Within PBE0-D3(BJ)/SMD//B3LYP-D4, H$_{3}$PO$_{4}$-assisted hydrolysis of the Si–O bond in SiF$_{3}$–OPO(OH)$_{2}$ (PSG cluster model) in aqueous solution (3 further explicit waters, etchant at 1 mol/L, associative path) (remark: this method missed its lab check) is found to have a Gibbs free energy barrier at 25 °C (largest rise from the reactants or any preceding minimum, including off-path minima) of 30.8 kJ/mol and a log₁₀(k$_{TST}$/s⁻¹) per bond (25 °C, [etchant] = 1 M) of 7.4. H$_{3}$PO$_{4}$-promoted hydrolytic cleavage of the Si–O bond of SiF$_{3}$-OSi(NH$_{2}$)$_{3}$ (a cluster representing silicon oxynitride) in water (3 further explicit waters, etchant at 1 mol/L, associative path) was studied in ωB97M-V/C-PCM//B3LYP-D4 (remark: this method missed its lab check; another of the molecules may react from a side branch more easily), where its Gibbs free energy barrier at 25 °C (largest rise from the reactants or any preceding minimum, including off-path minima) equals 43.3 kJ/mol and its log₁₀(k$_{TST}$/s⁻¹) per bond (25 °C, [etchant] = 1 M) equals 5.2. the Sc(OH)F(H$_{2}$O)-NHSc(OH)$_{2}$(H$_{2}$O) + H$_{2}$O$_{2}$(aq) Sc-N bond-cleavage step without O-O scission, on a cluster model of ScN (3 further explicit waters, etchant at 1 mol/L, an alternative to the lowest path found, a path on which the metal first binds the new group) was studied in PBE0-D3(BJ)/SMD//B3LYP-D4 (remark: this method missed its lab check; the metal has fewer neighbors than in many solids, so may react far more easily than its film; the metal may hold too few waters; ωB97M-V's barriers on metals are below measured ones; forms with a further bridge, which can be much lower, were left out), where its Δ‡G at 25 °C (greatest increase from the reactants or any preceding local minimum) equals 43.8 kJ/mol. Within ωB97M-V/SMD//B3LYP-D4, the aqueous cleavage of the Si-O bond of Si(CH=CH2)(CH3)2-OSiH3 (a cluster model of a silylated oxide or low-k film) by HF2⁻ (3 further explicit waters, etchant at 1 mol/L, an alternative to the lowest path found, direct path with no adduct) (remark: this method missed its lab check) is found to have a Δ‡G at 25 °C (greatest increase from the reactants or any preceding local minimum) of 79.0 kJ/mol.